amorphous In-Ga-Zn oxide (In:Ga:Zn = 2:3:1), O atom (bonded to 2 In, 1 Ga and 1 Zn; 1.82 Å from the defect) at interstitial H (charge +1; as a hydroxyl; nearest metals Ga at 2.5 Å, Zn at 2.6 Å, Zn at 2.8 Å, In at 2.9 Å and In at 2.9 Å) | r2SCAN meta-GGA (remark: not checked against measurements; a learned potential made the glass; without the cell's charged background, about 0.2 eV higher per unit of positive charge; with the core hole its sign may differ) | ΔE_B(O 1s, initial state) with respect to the pristine-film O average -0.40 eV | O 1s BE shift (initial state only, same atom, defective minus pristine) 0.15 eV